Simulation summary

ZnSe (F-43m) with Sb on 3.12% of the Se sites (6.9×10²⁰ cm⁻³), periodic array of neutral dopants, at the undoped r2SCAN lattice, site symmetry -43m, no spin-orbit coupling by LAK on r²SCAN geometries (remark: not checked against measurements; another form is close in energy, and other methods may prefer it; its carriers are neither clearly free nor bound; the valence band edge is ill-defined) → calculated mean energy of the majority-spin Sb p level in the gap (above the valence band edge) 0.15 eV, calculated bottom of the majority-spin Sb p level in the gap (above the valence band edge) -0.05 eV, calculated top of the majority-spin Sb p level in the gap (above the valence band edge) 0.31 eV, filling of the majority-spin Sb p level in the gap 100 %, share on Sb of the majority-spin Sb p level in the gap 35 %